Calculated properties

* otherwise H-passivated Si(110) surface, reaction AsH2C(CH3)3(g) → AsHC(CH3)3* + H* (dissociative adsorption) at two bonded surface atoms (bare Si and bare Si), in-plane supercell area 1.25 nm²: HSE06-D3(BJ)//r2SCAN+rVV10 with a ωB97M-V cluster correction (remark: r2SCAN+rVV10 missed its lab check on barriers) activation energy from the adsorbed state 0.87 eV, ΔETS with reactants at infinite separation as reference -0.47 eV, energy barrier of the reverse step 1.87 eV